Simulation summary

| formula | space group | case | method | remark | result | measured |
|---|---|---|---|---|---|---|
| SnBi₄S₇ | P-3m1, trigonal | uniaxial [11-20] strain of -2.4% | r2SCAN+rVV10 | - | unit cell dimension a 4.023 Å; lattice parameter c 22.27 Å; D_calc 6.372 g/cc; mean nearest-neighbour (NN) spacing 2.771 Å; shortest bond length from S to its first coordination sphere 2.708 Å; longest S bond length in the first coordination shell 2.986 Å | - |
| GaAl₆As₅P₂ | R3m, rhombohedral | - | SCAN+rVV10 | - | average electron effective mass 0.33 mₑ | - |
| CsSnTe2S | P1 | - | r2SCAN | - | static ε_r 15.2 | - |
| ScAu₅ | F-43m, cubic | - | PBEsol | - | lowest Γ-point phonon frequency excluding acoustic modes (imaginary reported as negative) -40.18 cm⁻¹ | - |
| CaSiN₂ (calcium silicon nitride) | I-42d, tetragonal | - | PBEsol | - | bulk modulus B_0 143 GPa | - |
| NaTlFe2Te4 | C2 | - | PBEsol | - | largest on-site spin moment 2.567 μB | - |
| Sn₃SSe₂Te₃ | P3m1, trigonal | - | rev-vdW-DF2 | without LO-TO splitting | top zone-centre optical mode 214 cm⁻¹ | - |
| RbAlSi | P6₃/mmc, hexagonal | - | HSE06 | - | calculated bandgap 0.78 eV | - |
| Sr₂ScO₃H | I4mm, tetragonal | - | PBEsol | - | static ε_r 43.7 | - |
| ordered Zr₀.₅Ti₀.₅SiO₄ | Immm, orthorhombic | same cell size and shape as ZrTiGe₂O₈ | G0W0+BSE | - | E_b (lowest direct exciton) 0.438 eV | - |
| In₅AlAs₃Sb₃ | P3m1, trigonal | - | PBEsol | - | Voigt–Reuss–Hill shear modulus 23.49 GPa; Young's modulus E in the Hill approximation 60.92 GPa; elastic stiffness coefficient c11 85.20 GPa; elastic stiffness coefficient c12 35.13 GPa; elastic stiffness coefficient c13 28.69 GPa; elastic stiffness coefficient c33 93.88 GPa | - |
| Zr₂CrMn₂Fe | C2/m, monoclinic | - | SevenNet-0 (machine-learned potential) | - | Voigt–Reuss–Hill shear modulus 24.17 GPa; Young's modulus E in the Hill approximation 68.80 GPa; maximum phonon frequency at Γ (simulation cell) 277.6 cm⁻¹; mixing energy relative to Zr₂CrMn₃ and Zr₂CrFe₃ in the R-3m structure 3.924 meV/atom; polycrystalline Poisson's ratio ν (Hill average) 0.423; longitudinal wave velocity of the polycrystalline aggregate 4.895 km/s | - |
| V4CrFe | P4/mmm | +1% biaxial strain in the (001) plane | PET-OMAD-S (machine-learned potential) | - | average volume per atom 12.2 Å3/atom | - |
| Ga2Al2As3Sb | Cmm2 | - | LDA | - | lowest Γ-point phonon frequency excluding acoustic modes (imaginary reported as negative) 64.73 cm⁻¹ | - |
| Ba₂LaFeO₆ | Fm-3m, cubic | - | LC-ωPBE | not the ground state | polycrystalline Poisson's ratio ν (Hill average) 0.308; longitudinal wave velocity of the polycrystalline aggregate 5.979 km/s; polycrystalline transverse sound velocity 3.147 km/s; Θ_D (elastic) 429.7 K | - |
| LiHgI₃ | C2/m, monoclinic | - | LDA | - | calculated bandgap 1.49 eV | - |
| Ca2IrZnC | P4/mmm | - | LDA | doubtful: it includes the strain energy of another functional's geometry | ΔH_f -0.24 eV per atom | - |
| BaCuGa₂ | R-3m, rhombohedral | - | HSE12s | - | calculated bandgap 0.00 eV | - |
| TiSn₃O₈ | Immm, orthorhombic | - | PBEsol | - | calculated bandgap 1.88 eV | - |
| Pb₂SnS₃ | Immm, orthorhombic | ε_biax = +1.5% in the (010) plane, all other strains zero | HSE06 | - | calculated bandgap 0.50 eV | - |
| CsYS₂ | P6₃/mmc, hexagonal | - | PBEsol | without LO-TO splitting | top zone-centre optical mode 303 cm⁻¹ | - |
| CuCd2GaS4 | I-4 | on the lattice of CuHg2GaS4 | PBEsol | - | lowest Γ-point phonon frequency excluding acoustic modes (imaginary reported as negative) 61.78 cm⁻¹ | - |
| LuSi (lutetium monosilicide) | Cmcm, orthorhombic | - | r2SCAN | - | D_calc 8.500 g/cc; mean nearest-neighbour (NN) spacing 2.668 Å; unit cell dimension a 4.138 Å; cell length b 10.23 Å; lattice parameter c 3.748 Å; ⟨d_NN⟩ (Lu site, 7-fold coordination) 2.918 Å | density = 8.461 g/cm³ (X-ray), a = 4.15, c = 3.75 Å (on the paper's own axes) |
| Sc5AlSb6 | R3 | - | r2SCAN | - | D_calc 4.381 g/cc; mean nearest-neighbour (NN) spacing 2.765 Å; unit cell dimension a 8.502 Å; lattice parameter c 17.84 Å; ⟨d_NN⟩ (Sc site, 4-fold coordination) 2.890 Å | - |